Q: What does DFT-PBEsol give for Ag₃Zn₄Al₄ (P-1)?
A: The formation energy per atom is -0.02 eV atom⁻¹.

Q: What does DFT-HSE06 give for TiZn₃ (P6₃/mmc) (remark: doubtful: it includes the strain energy of another functional's geometry)?
A: The formation energy per atom is -0.16 eV atom⁻¹.

Q: What does DFT-PBEsol give for Sc₂HfGe₂ (P4/mbm)?
A: The formation energy per atom is -0.78 eV atom⁻¹.

Task: estimate the PET-OMat-S (machine-learned potential) result for MnAg₃Pt₅ (Imm2).
Answer: formation energy per atom -0.06 eV atom⁻¹

Q: What does DFT-PBEsol give for ordered GaP₀.₄As₀.₂Sb₀.₄ (Imm2)?
A: The formation energy per atom is -0.22 eV atom⁻¹.

Task: estimate the WC result for GaNbO₄ (P2/c) (remark: doubtful: it includes the strain energy of another functional's geometry).
Answer: formation energy per atom -2.41 eV atom⁻¹

Task: estimate the TM result for Ta₄Rh₅In (P4/mmm) (remark: doubtful: it includes the strain energy of another functional's geometry).
Answer: formation energy per atom -0.47 eV atom⁻¹

Q: What does PET-OMAD-S (machine-learned potential) give for Mg₃IrCu (Cmcm)?
A: The formation energy per atom is -0.17 eV atom⁻¹.

Q: What does vdW-DF-C09 give for MgNb₃O₈ (Cm) (remark: doubtful: it includes the strain energy of another functional's geometry)?
A: The formation energy per atom is -2.87 eV atom⁻¹.

Task: estimate the PET-OMat-S (machine-learned potential) result for La₃Co₂Si₂N₃ (I4/mmm).
Answer: formation energy per atom -1.17 eV atom⁻¹

Task: estimate the MACE-MPA-0 (machine-learned potential) result for ordered Mg₁.₅Zn₄.₅Al (Immm).
Answer: formation energy per atom -0.03 eV atom⁻¹

Task: estimate the SevenNet-0+D3(BJ) (machine-learned potential) result for an isolated sheet of ordered In₀.₇₅Ga₀.₂₅Se (Pm) (1 ML).
Answer: formation energy per atom -0.45 eV atom⁻¹

Q: What does MACE-MPA-0+D3(BJ) (machine-learned potential) give for CaMgGe (Pnma)?
A: The formation energy per atom is -0.63 eV atom⁻¹.

Q: What does MACE-MPA-0 (machine-learned potential) give for MnBiSe2Br (Pnma) (remark: not the ground state)?
A: The formation energy per atom is -0.59 eV atom⁻¹.

Task: estimate the AM05 result for AgGaTeSe (I2₁2₁2₁).
Answer: formation energy per atom -0.28 eV atom⁻¹

Q: What does DFT-PBEsol give for Ag2Au6Al (Immm)?
A: The formation energy per atom is -0.14 eV atom⁻¹.

Task: estimate the SOGGA result for Sc₄HfAl₂ (R-3m) (remark: doubtful: it includes the strain energy of another functional's geometry).
Answer: formation energy per atom -0.21 eV atom⁻¹

Task: estimate the PET-OMAD-S (machine-learned potential) result for Rb₄CaCdSn₂ (C2/m).
Answer: formation energy per atom -0.16 eV atom⁻¹

Task: estimate the r²SCAN+D3(BJ) result for Sn₂PtS₂Se₄ (Cm).
Answer: formation energy per atom -0.48 eV atom⁻¹

Task: estimate the LAK result for Sc₃Se (Cmcm) (remark: doubtful: it includes the strain energy of another functional's geometry).
Answer: formation energy per atom -0.78 eV atom⁻¹

Task: estimate the DFT-HSE06 result for Pd₄Cu₃In₂ (C2/m).
Answer: formation energy per atom -0.47 eV atom⁻¹

Task: estimate the DFT-r2SCAN result for La5Ga2 (C2/c).
Answer: formation energy per atom -0.39 eV atom⁻¹

Task: estimate the DFT-r2SCAN result for RaCd₂As₂ (P-3m1).
Answer: formation energy per atom -0.74 eV atom⁻¹

Task: estimate the DFT-r2SCAN result for Mg₃Pd₄Al₂ (P-3m1).
Answer: formation energy per atom -0.73 eV atom⁻¹

Q: What does r²SCAN+D3(BJ) give for W3Mo2S10 (Cm)?
A: The formation energy per atom is -1.03 eV atom⁻¹.

Q: What does DFT-r2SCAN give for ordered Mg₀.₂₅Hg₀.₂₅Zn₀.₅Te₀.₂₅Se₀.₇₅ (Cm)?
A: The formation energy per atom is -0.76 eV atom⁻¹.

Q: What does DFT-r2SCAN give for ZrSnTe₄ (Imma)?
A: The formation energy per atom is -0.56 eV atom⁻¹.

Task: estimate the r²SCAN+D3(BJ) result for an isolated sheet of LuHCl (R-3m) (1 ML).
Answer: formation energy per atom -1.59 eV atom⁻¹

Task: estimate the MS0 result for MgAu8Ga2 (C2/m) (remark: doubtful: it includes the strain energy of another functional's geometry).
Answer: formation energy per atom -0.28 eV atom⁻¹

Task: estimate the DFT-HSE06 result for PbZrO₃ (Pbam) (remark: doubtful: it includes the strain energy of another functional's geometry).
Answer: formation energy per atom -2.59 eV atom⁻¹

Q: What does DFT-r2SCAN give for Cs₂Tl₃I₅ (C2/m)?
A: The formation energy per atom is -1.26 eV atom⁻¹.

Task: estimate the DFT-HSE06 result for Hf₃Mn₂Pd (P4/mmm) (remark: doubtful: it includes the strain energy of another functional's geometry).
Answer: formation energy per atom 0.03 eV atom⁻¹